Simulation summary

| formula | space group | theory | mean distance from the P site to its 6 nearest neighbours [Å] |
|---|---|---|---|
| Sc$_4$SnPTe$_2$ | P2/m, no. 10 | r²SCAN | 2.709 |